Calculated properties

According to r2SCAN meta-GGA, half-Heusler ZrPtSn has a bulk elastic modulus of 146 GPa.